MgCdZnS3 [P63mc] | HSE | mean electron effective mass: 0.20 electron masses
Cs2RbI3 [Immm] | GGA-PBEsol | mean electron effective mass: 0.33 electron masses
Sb6SeTe8 [#12], atomically thin sheet, 2L | rVV10 | mean electron effective mass: 0.09 electron masses
Li4Sr4Bi3Sb [#107] | GGA-PBEsol (remark: doubtful) | mean electron effective mass: 0.15 electron masses
SiSb2Te4 [#166], atomically thin sheet, layer number N = 1 | HSE | mean electron effective mass: 0.10 electron masses
ordered W0.2Mo0.8S2 [#8] | rVV10 (remark: doubtful) | mean electron effective mass: 0.70 electron masses
Mg2Zn8Se2Te3S5 [Pm] | GGA-PBEsol | mean electron effective mass: 0.14 electron masses
Pb3CdSeTe3 [#8] | BEEF-vdW | mean electron effective mass: 0.20 electron masses